compound; system; theory; remark; log10 of the rate constant of the forward reaction in s⁻¹ at 200 °C; log10 of the rate constant of the forward reaction in s⁻¹ at 300 °C; log10 of the rate constant of the forward reaction in s⁻¹ at 400 °C
the reaction SiH4* → SiH3* + H* on Ru/Si-terminated CsCl-type RuSi(110) precovered with 6.2 CO per nm²; 0.97 nm² cell; harmonic transition-state theory on rev-vdW-DF2; "this method missed its lab check on clean surfaces' barriers; it may split as it lands"; 6.6; 7.8; 8.6